Crystal  Space group  Case  Theory  Result
CaIrO3-type magnesium metagermanate  -  biaxially strained by +1% in the (100) plane  r2SCAN  d_max from Ge to its first coordination shell 1.920 Å; strain perpendicular to the (100) plane -0.210 %
Lu3S4  I-43d  -  HISS  calculated bandgap energy 0.00 eV